DFT results

crystal; symmetry; method; remark; heat of formation [eV atom⁻¹]
monoclinic SrMnCl4; P2/m; PBEsol; doubtful: it includes the strain energy of another functional's geometry; -1.7